1. trigonal Ba7CdTa32O88 (No. 149): DFT (r2SCAN) density 8.03 g/cm³, energy above competing phases 10 meV/atom, cohesive energy 7.21 eV/atom
2. orthorhombic LiMg3(PO4)(P2O7) (No. 62): DFT (r2SCAN) density 2.92 g/cm³, energy above competing phases 0 meV/atom, cohesive energy 5.45 eV/atom
3. tetragonal GeTe2 (No. 122): r2SCAN+rVV10 density 5.34 g/cm³, energy above competing phases 24 meV/atom, cohesive energy 3.02 eV/atom
4. tetragonal Lu4GaS3 (No. 139): r2SCAN+rVV10 density 8.84 g/cm³, energy above competing phases -8 meV/atom, cohesive energy 5.64 eV/atom, states at Fermi level 0.20 per eV per atom
5. monoclinic Sb(BF4)F4 (No. 14): r2SCAN+rVV10 density 3.78 g/cm³, energy above competing phases 25 meV/atom, cohesive energy 4.26 eV/atom
6. trigonal Ta2NbC3 (No. 164): DFT (r2SCAN) density 12.17 g/cm³, energy above competing phases 12 meV/atom, cohesive energy 8.21 eV/atom, states at Fermi level 0.32 per eV per atom
7. D022 HfAl3: DFT (r2SCAN) density 6.33 g/cm³, cohesive energy 4.71 eV/atom, states at Fermi level 0.289 per eV per atom
8. rhombohedral Hf5Sn2C3 (No. 166): DFT (r2SCAN) density 11.84 g/cm³, energy above competing phases -2 meV/atom, cohesive energy 7.02 eV/atom, states at Fermi level 0.25 per eV per atom
9. tetragonal KNaSmTaO5 (No. 129): DFT (r2SCAN) density 5.90 g/cm³, energy above competing phases -9 meV/atom
10. monoclinic LaBiO4 (No. 14): r2SCAN+rVV10 density 7.27 g/cm³, energy above competing phases 54 meV/atom, cohesive energy 5.21 eV/atom
11. tetragonal ZrVGe (No. 139): DFT-PBEsol density 7.23 g/cm³, energy above competing phases 11 meV/atom, states at Fermi level 0.53 per eV per atom
12. orthorhombic Ba2ZnP2 (No. 72): r2SCAN+rVV10 density 4.73 g/cm³, energy above competing phases -46 meV/atom, cohesive energy 3.76 eV/atom
13. Sc5Sn4 (Pnma): DFT (r2SCAN) density 5.44 g/cm³, energy above competing phases 3 meV/atom, cohesive energy 4.42 eV/atom, states at Fermi level 0.50 per eV per atom
14. monoclinic CuHgAuSnTe3S (No. 8): r2SCAN+rVV10 density 7.20 g/cm³, energy above competing phases 93 meV/atom, cohesive energy 2.95 eV/atom
15. AlSiCN (Pmn21): r2SCAN+rVV10 density 3.25 g/cm³, energy above competing phases 53 meV/atom, cohesive energy 6.21 eV/atom
16. rhombohedral Bi2SnSe4 (No. 166): r2SCAN+rVV10 density 7.11 g/cm³, energy above competing phases 10 meV/atom, cohesive energy 3.21 eV/atom